First-principles data

[DFT-r2SCAN] CaLaGaO₄ (space group Pnma): principal component of the electric field gradient at the calcium site = 2.90 ×10²¹ V/m², EFG asymmetry parameter η at the Ca site = 0.87, Ca quadrupolar coupling magnitude = 2.86 MHz, highest Ca NQR frequency = 0.564 MHz, principal component of the electric field gradient at the lanthanum site = 13.0 ×10²¹ V/m², EFG asymmetry parameter η at the La site = 0.09
[r2SCAN+rVV10] CsKO (space group R3m): electron density-of-states effective mass = 0.39 m_e, Nc at 300 K = 6.1e+18 cm⁻³, gap to the next-higher conduction band = 2.93 eV, mh = 5.2 m_e, hole DOS effective mass = 16 m_e, valence-band effective DOS at 300 K = 1.5e+21 cm⁻³